aluminum orthotantalate (space group C2/m)
functional: r2SCAN+rVV10
shear modulus μ: 87 GPa
Young's modulus: 229 GPa

BaInSnH (space group P3m1)
functional: DFT-HSE06
formation energy: -0.5 eV atom⁻¹

HfNi3Ge2 (space group C2/m), no spin
functional: DFT-r2SCAN
calculated Eg: 0.0 eV

Y5HfRh6 (space group Immm)
functional: DFT-r2SCAN
magnetic moment: 0.0 μB/atom

defect chalcopyrite mercury gallium sulfide (space group I-4)
functional: r2SCAN+rVV10
ρ: 4.96 g cm⁻³
E_hull (compound itself excluded from the hull): -26 meV atom⁻¹
atomisation energy per atom: 3.41 eV atom⁻¹
experimental value: density = 4.95 g/cm³ (chalcopyrite type)

ZrF4 (space group P21/c)
functional: DFT-r2SCAN
formation energy: -4.0 eV atom⁻¹
experimental value: ZrF4 (monoclinic, C2/c): formation enthalpy = -1911.3 kJ/mol (298 K)

Cr3GeN (space group P-421m)
functional: DFT-PBEsol
shear modulus μ: 109 GPa
Young's modulus: 283 GPa

CdAsP (space group I212121)
functional: DFT-r2SCAN
V/N: 24 Å^3/atom

β-GaAlO3 (100) surface
functional: r2SCAN+rVV10
surface energy σ: 1.0 J m⁻²

Cr5Te4Se4 (space group C2/m)
functional: DFT-r2SCAN
shear modulus μ: 29 GPa
Young's modulus: 73 GPa

potassium tetracyanothallate(III) (space group I41/a)
functional: DFT-HSE06
calculated smallest valence-to-conduction band separation at the same k-point: 7.30 eV
calculated band gap in the presence of spin-orbit coupling: 7.18 eV

Tb2NiIr (space group P21/m)
functional: DFT-r2SCAN
V/N: 21 Å^3/atom